First-principles data

According to PBEsol, SnCuPtSc [F$\bar{4}$3m, no. 216] has an electronic DOS in a window of about ±0.2 eV centered on the Fermi energy of 0.359 states/eV per atom, a mean carrier speed at the Fermi energy of 5.136 10⁵ m/s, a G$_H$ of 28.20 GPa, a polycrystalline Young's modulus (Hill) of 79.27 GPa, a stiffness matrix element C11 of 147.2 GPa and a stiffness matrix element C12 of 135.8 GPa.